Calculated properties

Fm-3m SrF2(110) on P-4m2 InGaP2(100) [zincblende (110)], fit 3 / r2SCAN+rVV10 / work of separation (WoS): 0.424 J m-2 / minimum distance across the interface d_min: 1.87 Å / interfacial dipole energy: -1.79 eV
tetragonal Co2B(211)/cubic ThN(100) interface / r2SCAN+rVV10 / work of separation (WoS): 3.19 J m-2 / minimum distance across the interface d_min: 2.69 Å / work function of Co2B minus that of ThN: 2.64 eV
Mo-terminated MoC(0001) with a Re(0001) overlayer / r2SCAN+rVV10 / interfacial cleavage energy: 5.39 J m-2 / adhesion work (no more than twice the surface energy of the metal): 5.39 J m-2 / angle of contact: 47.2 ° / equilibrium interfacial distance d0: 2.31 Å
HfSe2 monolayer on a Sn(100) electrode / r2SCAN+rVV10 with HSE06 band edges (remark: this method failed a lab check: a barrier's change between two contacts, against spectra) / electron barrier height: 0.231 eV / hole barrier height: 0.905 eV
Fe/a-HfO2 interface / r2SCAN (remark: a learned potential made the glass; this method failed a lab check: effective work function on HfO₂) / effective work function: 4.15 eV
Ti4ZnN2 in Cmcm / r2SCAN / volume: 12.3 Å^3/atom
D03 Fe3Ga (331) in Fm-3m / r2SCAN / surface energy γ: 2.01 J m-2
BL CuTe2I / r2SCAN+rVV10 / reversible work of separation per unit interface area: 0.306 J m-2 / shear stiffness Ks: 21.1 GPa/nm / interlayer distance between facing atomic planes: 2.55 Å
GaS/HgI2 van der Waals heterostructure / r2SCAN+rVV10 with HSE06 band edges (remark: this method failed a lab check: barrier for holes) / valence band offset (HgI2 relative to GaS): 0.370 eV
rhombohedral BaTiO3(11-20)/cubic SrTiO3(110) interface / r2SCAN+rVV10 / work of separation (WoS): 2.99 J m-2 / minimum distance across the interface d_min: 2.00 Å / interfacial dipole energy: -0.139 eV
TaZr/a-ZrO2 interface / r2SCAN with HSE06 band edges (remark: a learned potential made the glass; doubtful) / hole barrier height: 4.11 eV
rock-salt PaN(100)/hexagonal Hf(10-10) interface / r2SCAN+rVV10 / work of separation (WoS): 3.12 J m-2 / minimum distance across the interface d_min: 2.27 Å / work function of PaN minus that of Hf: -1.17 eV
rutile RuO2(110)/hexagonal WC(10-10) interface, coincidence cell 2 / r2SCAN+rVV10 / work of separation (WoS): 2.27 J m-2 / minimum distance across the interface d_min: 1.39 Å / work function of RuO2 minus that of WC: 0.0831 eV
chalcopyrite AgGaTe2(103)/monoclinic Ga2O3(100) heterojunction / r2SCAN+rVV10 with HSE06 band edges / valence band offset (AgGaTe2 relative to Ga2O3): 2.65 eV / conduction band offset (AgGaTe2 relative to Ga2O3): -0.462 eV
rhombohedral KErS2(0001)/hexagonal ZnS(0001)A [4H polytype] heterojunction / r2SCAN+rVV10 with HSE06 band edges (remark: 4f levels left out) / valence band offset (KErS2 relative to ZnS): 2.94 eV / conduction band offset (KErS2 relative to ZnS): 2.70 eV
Fm-3m YP(100) on P4/mmm MnGa(001) / r2SCAN+rVV10 / work of separation (WoS): 2.46 J m-2 / minimum distance across the interface d_min: 2.63 Å
Fdd2 Ba3P4(010) on P63/mmc InSe(0001) / r2SCAN+rVV10 / work of separation (WoS): 0.347 J m-2 / minimum distance across the interface d_min: 3.25 Å / interfacial dipole energy: -1.30 eV
orthorhombic PdSi(011)/cubic BaNbO3(100) interface / r2SCAN+rVV10 / work of separation (WoS): 1.68 J m-2 / minimum distance across the interface d_min: 1.71 Å / work function of PdSi minus that of BaNbO3: 2.47 eV
BaCu2O2 in I4_1/amd / r2SCAN / ρ: 5.98 g cm⁻³ / energy relative to the most stable decomposition products: -4 meV/atom / cohesive energy (E_coh): 4.60 eV per atom
PbZrO3/Ba0.5Pb0.5ZrO3 on Ba0.5Pb0.5ZrO3(001) / a dielectric-dependent hybrid with spin–orbit coupling / valence band offset (PbZrO3 relative to Ba0.5Pb0.5ZrO3): 0.468 eV / calculated band gap of PbZrO3: 3.23 eV / calculated band gap of Ba0.5Pb0.5ZrO3: 4.50 eV
BiTeBr/CdPSe3 van der Waals heterostructure / HSE06 with r2SCAN's spin-orbit shift / calculated band gap of CdPSe3: 2.37 eV / calculated band gap of BiTeBr: 1.41 eV
cubic ZnSe(110)/tetragonal Pb2ZrTiO6(110) [perovskite (100)] interface, coincidence cell 2 / r2SCAN+rVV10 / work of separation (WoS): 0.643 J m-2 / minimum distance across the interface d_min: 1.94 Å / interfacial dipole energy: 1.13 eV
rock-salt MgO(100)/cubic BaZrO3(100) heterojunction / r2SCAN+rVV10 with HSE06 band edges / valence band offset (MgO relative to BaZrO3): 0.255 eV / conduction band offset (MgO relative to BaZrO3): 2.27 eV
orthorhombic VB(001)/cubic TaN(100) interface / r2SCAN+rVV10 / work of separation (WoS): 4.29 J m-2 / minimum distance across the interface d_min: 2.03 Å / work function of VB minus that of TaN: 0.970 eV
amorphous SiO2/HfO2 with an oxide layer of 75% Dy and 25% Te / r2SCAN (remark: a learned potential made the glass) / ΔVth: -0.395 V / increase in total thickness (Δd): 2.82 Å / excess energy per cation over the crystalline oxide: -0.164 eV
WTeS/TeO2 van der Waals heterostructure / r2SCAN+rVV10 / areal binding energy: 16.4 meV/Å² / interlayer distance d: 3.06 Å / interface dipole potential step: 0.0815 eV
orthorhombic Sr2Nb2O7(010)/orthorhombic PdSe2(001) interface / r2SCAN+rVV10 / work of separation (WoS): 0.373 J m-2 / minimum distance across the interface d_min: 2.99 Å / interfacial dipole energy: 0.116 eV
α-Al(111)/rhombohedral TlBiS2(0001) interface / r2SCAN+rVV10 / minimum distance across the interface d_min: 2.98 Å / interfacial dipole energy: 0.237 eV
β-(Al0.625Ga0.375)2O3/β-Ga2O3 heterostructure on a (001) β-Al0.75Ga1.25O3 substrate / a dielectric-dependent hybrid with spin–orbit coupling / conduction band offset (β-Ga2O3 relative to β-(Al0.625Ga0.375)2O3): -1.17 eV / calculated band gap of β-(Al0.625Ga0.375)2O3: 6.57 eV / calculated band gap of β-Ga2O3: 5.21 eV
α-Ta(100)/fcc Au(100) interface / r2SCAN+rVV10 / work of separation (WoS): 4.25 J m-2 / minimum distance across the interface d_min: 2.77 Å / work function of Ta minus that of Au: -1.14 eV
monoclinic YTaO4(010) with an orthorhombic Cu2SnTe3(010) overlayer / r2SCAN+rVV10 with HSE06 band edges (remark: this method failed a lab check: a barrier's change between two metals on one substrate) / electron barrier height: 1.66 eV / hole barrier height: 3.97 eV
orthorhombic MgB7(010)/cubic InP(110) heterojunction / r2SCAN+rVV10 with HSE06 band edges / valence band offset (MgB7 relative to InP): 0.359 eV / conduction band offset (MgB7 relative to InP): 1.13 eV